Simulation summary

MS-PBEl predicts that Sb substituting for S (site 2 of 2) in Cd4S3Te in P-4m2 (1 in 12) (remark: doubtful) has a net spin magnetization integrated over the cell of 0.334 Bohr magnetons and a max. atomic spin moment m_s of 0.090 Bohr magnetons.
SCAN predicts that the Ta_Sn defect in silver zinc tin sulfide in I-42m (1 in 4) (remark: doubtful: the moment doesn't fit the electron count, so bands are partly filled on this k-mesh) has a computed widest DOS gap near the Fermi level E_F of 0.847 eV and a computed highest occupied to lowest unoccupied eigenvalue gap of 0.000 eV.
r2SCAN+SOC predicts that a HfTi3C2N2(110) slab in P4mm (8.7 Å film) has a mean density of states in a window of roughly ±0.2 eV centred on E_F of 0.219 states/eV per atom.
HSE06 hybrid DFT predicts that an intermetallic MnNi2Zn(110) slab in Fm-3m (6.0 Å film) has a work function of 4.2 eV.
HSE06 hybrid DFT predicts that the neutral V_Si defect (site 3 of 7) in tin silicide (SnSi13) in I-4m2 (28-atom cell, Sn-rich) (remark: doubtful: it includes the strain energy of another functional's geometry) has a defect formation energy of 3.7 eV.
r2SCAN+SOC predicts that an intermetallic Ti4TaRu5(110) slab in P4/mmm (6.5 Å film) (remark: doubtful) has a mean density of states in a window of roughly ±0.2 eV centred on E_F of 0.717 states/eV per atom.
r2SCAN meta-GGA gives thallium indium antimonide (TlInSb4) in P6/mmm (remark: doubtful) a mean density of states in a window of roughly ±0.4 eV centred on E_F of 0.432 states/eV per atom.
r2SCAN meta-GGA gives Ba2Sb2As3P in P1 a mean P–neighbor distance (2 nearest neighbors) of 2.447 Å.
r2SCAN meta-GGA gives an intermetallic Mn2Pt5Zn(100) slab in Pbam (13.6 Å film) an average nearest-neighbor distance of 2.633 Å, a slab thickness between the outermost nuclei of 13.07 Å and a min. internuclear distance of 2.539 Å.
HSE06 hybrid DFT gives the neutral V_Ge defect (site 3 of 4) in SnGe5Si2 in Amm2 (32-atom cell) a computed highest occupied to lowest unoccupied eigenvalue gap of 0.000 eV.
r2SCAN meta-GGA predicts that a (10-11)-oriented surface of lanthanum aluminum carbide (LaAl2C2) in P-3m1 (8.2 Å film) has an average nearest-neighbor distance of 2.172 Å, a slab thickness between the outermost nuclei of 6.554 Å and a min. internuclear distance of 1.990 Å.
rVV10 predicts that the Si_Ga defect in β-gallium(II) sulfide (1 in 16) has a substitution energy E_sub of 1.7 eV.
PET-OMat-S (machine-learned potential) gives the neutral V_Mg defect in intermetallic Mg2Y3Ag in P4/mmm (24-atom cell, from the pure elements) a defect formation energy of 1.4 eV.
HSE06 hybrid DFT gives the Li_Mg defect (site 2 of 3) in intermetallic Ba2Mg4InGa3 in P-4m2 (1 in 16) a mean density of states in a window of roughly ±0.4 eV centred on E_F of 0.538 states/eV per atom.
HSE12 gives a potassium uranate(001) slab in I4/mmm (19.8 Å film) a conduction band minimum below the vacuum level of 0.6 eV.
r2SCAN+SOC gives intermetallic BaLa3 in R-3m (remark: doubtful: it includes the strain energy of another functional's geometry) a formation energy of 0.1 eV/atom.
MACE-MPA-0 (machine-learned potential) predicts that the In_Cd defect (site 1 of 2) in Cd2Zn2Se3Te in R3m (1 in 8) has a substitution energy E_sub of 0.5 eV.
GGA-PBEsol predicts that the Nb_Ge defect in Fr2GeP2 in Ibam (25% Nb) has a net spin magnetization integrated over the cell of 1 Bohr magnetons and a max. atomic spin moment m_s of 0.422 Bohr magnetons.
PBEsol+DMFT gives a (010) film of intermetallic TiPt2 (about 8 Å thick, with Pd for the outermost Pt) a highest long-lived on-site d-electron moment in the paramagnetic (PM) phase of 0.388 Bohr magnetons, a largest instantaneous d-shell magnetic moment of 1.640 Bohr magnetons and a mass enhancement m*/m of 1.222.
PET-OMat-S (machine-learned potential) predicts that the neutral v_V defect (site 9 of 9) in vanadium sulfide (V9S8) in P1 (34-atom cell, V-rich) has a defect formation energy of 1.7 eV.
DFT-LDA gives the neutral Al_i defect in yttrium scandium aluminum carbide (YSc2AlC) in P4/mmm (30-atom cell, from the pure elements) (remark: doubtful: it includes the strain energy of another functional's geometry) a defect formation energy of 0.5 eV.
r2SCAN meta-GGA gives the Sr_Rb defect in rubidium telluride (RbTe) in Pbam (1 in 16) a substitution energy E_sub of -0.3 eV.
HSE06 hybrid DFT predicts that a neutral S vacancy (next to 2 Bi and 1 La) in Rb2LaBiS4 in P2/m (32-atom cell, from the pure elements) has a defect formation energy of 2.8 eV.
HLE17 predicts that thallium palladium mercury chloride (Tl2PdHgCl6) in C2/m (remark: doubtful) has an electron band mass of 3.68 mₑ.
mTASK predicts that intermetallic TiIn in Pmma (remark: doubtful) has a Fermi-surface average of v_F of 2.924 10⁵ m/s.
r2SCAN meta-GGA predicts that silver vanadium telluride (Ag3VTe4) in Pmn21 has a length of lattice vector a of 8.732 Å, a length of lattice vector b of 7.616 Å and a cell length c of 7.398 Å.
HSE06 hybrid DFT gives the Cd_Zn defect (site 1 of 2) in magnesium zinc telluride (MgZn4Te5) in I-4m2 (1 in 12) (remark: doubtful: it includes the strain energy of another functional's geometry) a substitution energy E_sub of 0.1 eV.
PBEsol+SOC predicts that intermetallic Rh3Co7 in P-6m2 has a mean density of states in a window of roughly ±0.4 eV centred on E_F of 1.194 states/eV per atom, a max. atomic spin moment m_s of 1.769 Bohr magnetons and a largest single-atom μ_orb (magnitude) of 0.094 Bohr magnetons.
rev-vdW-DF2 predicts that HfSn2S2Te2Se2 in Cm (remark: doubtful: the cell and its end members may not have kept one structure) has a ΔE_mix vs. Cm HfSn2S2Se4 and Cm HfSn2S2Te4 of 1.652 meV per atom.
SCAN+rVV10 gives strontium magnesium palladium germanide (SrMgPdGe2) in I-4m2 (remark: doubtful: it includes the strain energy of another functional's geometry) a formation energy of -0.7 eV/atom.
HSE06 hybrid DFT gives the Ge_Al defect in intermetallic LaZn2Al2 in I4/mmm (1 in 10) (remark: doubtful: it includes the strain energy of another functional's geometry) a substitution energy E_sub of 0.1 eV.
SevenNet-0 (machine-learned potential) predicts that Zr3Ni in Cmcm has a formation energy of -0.2 eV/atom.